When the electron-induced dipolar dissociation of gaseous GeOI2 into I⁻ and rearranged GeOI⁺ is calculated with r2SCAN-D4//ωB97X-D3(BJ) (remark: not checked against measurements), the 0 K thermochemical threshold energy is 7.48 eV.

We ran PBE0-D3(BJ)//ωB97X-D3(BJ) on the reaction AlHFCl(g) + e⁻ → AlHF⁺(g) + Cl(g) + 2e⁻ (remark: not checked against measurements) and found that its 0 K thermochemical threshold energy is 12.82 eV.

When the reaction SnH2(CF3)(g) + e⁻ → SnH2(g) + CF3⁻(g) is calculated with CCSD(T)//ωB97X-D3(BJ) (remark: not checked against measurements), the 0 K thermochemical threshold energy is -0.11 eV.

When the gas-phase dissociative electron attachment e⁻ + Si(NMe2) → Si + NMe2⁻ is calculated with ωB97M-V//ωB97X-D3(BJ) (remark: not checked against measurements), the 0 K thermochemical threshold energy is 3.47 eV.